{"compound": "sulphotsumoite (Bi3Te2S)", "system": "-2.4% biaxial strain in the (0001) plane, other dimensions held", "method": "PBE+D3(BJ)", "average nearest-neighbor distance ⟨dNN⟩ [Å]": 2.963, "minimum first-shell distance around Bi [Å]": 2.751, "first-shell Bi bond distance (max.) [Å]": 3.179}
{"compound": "IrAgCu2", "space_group": "P2/m", "system": "on the lattice of NiAgCu2", "method": "DFT-PBE", "average nearest-neighbor distance ⟨dNN⟩ [Å]": 2.635, "average distance from the Ir site to its 12 nearest neighbors [Å]": 2.652}
{"compound": "Sc2SeTe2", "space_group": "P-6m2", "system": "+2% biaxial strain in the (0001) plane, other dimensions held", "method": "DFT-PBE", "average nearest-neighbor distance ⟨dNN⟩ [Å]": 2.837, "minimum first-shell distance around Sc [Å]": 2.569, "first-shell Sc bond distance (max.) [Å]": 3.081}
{"compound": "GeBi2Te4", "system": "nanosheet, +3% biaxial strain in its plane", "method": "DFT-PBEsol", "average nearest-neighbor distance ⟨dNN⟩ [Å]": 3.037, "geometric thickness (center to center of the outermost atoms) [Å]": 10.61, "minimum first-shell distance around Ge [Å]": 3.011, "first-shell Ge bond distance (max.) [Å]": 3.011}
{"compound": "SeMoO6", "space_group": "P6/mmm", "system": "on the lattice of WMoO6", "method": "DFT-PBEsol", "average nearest-neighbor distance ⟨dNN⟩ [Å]": 1.907, "average distance from the Se site to its 6 nearest neighbors [Å]": 1.928}
{"compound": "MgO", "space_group": "Fm-3m", "system": "+3% uniaxial strain along [111], other dimensions held", "method": "DFT-PBE", "average nearest-neighbor distance ⟨dNN⟩ [Å]": 2.148, "minimum first-shell distance around Mg [Å]": 2.148, "first-shell Mg bond distance (max.) [Å]": 2.148}
{"compound": "Ta3VSe10", "space_group": "Cm", "system": "+2% biaxial strain in the (001) plane, other dimensions held", "method": "DFT-PBEsol", "average nearest-neighbor distance ⟨dNN⟩ [Å]": 2.399, "minimum first-shell distance around Se [Å]": 2.321, "first-shell Se bond distance (max.) [Å]": 2.596}
{"compound": "Ge2S3Se", "system": "nanosheet, on the lattice of Sn2S3Se", "method": "DFT-PBEsol", "average nearest-neighbor distance ⟨dNN⟩ [Å]": 2.491, "geometric thickness (center to center of the outermost atoms) [Å]": 2.781, "average distance from the Ge site to its 6 nearest neighbors [Å]": 2.518}
{"compound": "Au2PdSn2Sb", "space_group": "P-4m2", "system": "on the lattice of Au2InSn2Sb", "method": "DFT-PBEsol", "average nearest-neighbor distance ⟨dNN⟩ [Å]": 2.878, "average distance from the Pd site to its 4 nearest neighbors [Å]": 2.861}
{"compound": "InGaPSb", "space_group": "R3m", "system": "-2.4% uniaxial strain along [0001], other dimensions held", "method": "DFT-PBE", "average nearest-neighbor distance ⟨dNN⟩ [Å]": 2.568, "minimum first-shell distance around Ga [Å]": 2.546, "first-shell Ga bond distance (max.) [Å]": 2.650}
{"compound": "AlSc4N5", "space_group": "R-3m", "system": "+2% biaxial strain in the (0001) plane, other dimensions held", "method": "DFT-r2SCAN", "average nearest-neighbor distance ⟨dNN⟩ [Å]": 2.228, "minimum first-shell distance around Al [Å]": 2.160, "first-shell Al bond distance (max.) [Å]": 2.160}
{"compound": "Fe2BiAsO6", "space_group": "R3", "system": "+3% biaxial strain in the (0001) plane, other dimensions held", "method": "DFT-PBEsol", "average nearest-neighbor distance ⟨dNN⟩ [Å]": 1.918, "minimum first-shell distance around Bi [Å]": 2.259, "first-shell Bi bond distance (max.) [Å]": 2.700}
{"compound": "Hf2CuAl3", "space_group": "Cm", "system": "-3% biaxial strain in the (001) plane, other dimensions held", "method": "DFT-PBEsol", "average nearest-neighbor distance ⟨dNN⟩ [Å]": 2.541, "minimum first-shell distance around Al [Å]": 2.373, "first-shell Al bond distance (max.) [Å]": 2.930}
{"compound": "CaHoPd2", "space_group": "Fm-3m", "system": "+3% biaxial strain in the (001) plane, other dimensions held", "method": "DFT-PBEsol", "remark": "not the ground state", "average nearest-neighbor distance ⟨dNN⟩ [Å]": 3.057, "minimum first-shell distance around Ho [Å]": 3.057, "first-shell Ho bond distance (max.) [Å]": 3.057}
{"compound": "LuGdO3", "space_group": "P3m1", "system": "on the lattice of LaGdO3", "method": "DFT-PBEsol", "average nearest-neighbor distance ⟨dNN⟩ [Å]": 2.299, "average distance from the Lu site to its 7 nearest neighbors [Å]": 2.446}
{"compound": "PtAgCu3", "space_group": "Cm", "system": "+2.25% shear strain between [010] and [001]", "method": "DFT-PBE", "average nearest-neighbor distance ⟨dNN⟩ [Å]": 2.560, "minimum first-shell distance around Pt [Å]": 2.560, "first-shell Pt bond distance (max.) [Å]": 2.868}